First-principles data

| Crystal | Symmetry | Case | Functional | Remark | Result |
|---|---|---|---|---|---|
| MgYRh4Sb2 | R-3m | - | r2SCAN | - | energy of formation -0.7 eV per atom |
| V3W5 | Im-3m | Ti substitutional on W (Ti(W)) (next to 6 V and 2 W), sublattice concentration 1/20 | r2SCAN+SOC | - | density of states within about 0.4 eV of the Fermi level 0.759 states/eV per atom |
| Sr4ZnHg3O8 | R-3m | - | HSE06 | - | theoretical band gap 3.9 eV |
| phenacite-type Ge3N4 | - | Ta substitutional on Ge (Ta(Ge)), sublattice concentration 1/12 | PBEsol | doubtful: the moment doesn't fit the electron count, so bands are partly filled on this k-mesh | net spin moment of the cell 0.600 μB; largest spin moment on one atom 0.149 μB |
| Sc4ZrRu5 | P4/mmm | (110) facet, film 4.5 angstroms in thickness | r2SCAN | - | mean distance to the nearest neighbour 2.598 Å; distance between the film's outermost nuclei 2.566 Å; shortest distance between two atoms 2.442 Å |
| ZrSnS3Se | Pmn21 | 2D slab, thickness 1 layer | rVV10 | doubtful | electron affinity 6.3 eV |
| CrSbS3 | Pnma | (001) facet, film 18.8 angstroms in thickness | r2SCAN+rVV10 | - | largest spin moment on one atom 2.924 μB |
| Sr5Ca2 | C2/m | - | r2SCAN | - | density of states within about 0.2 eV of the Fermi level 1.247 states/eV per atom |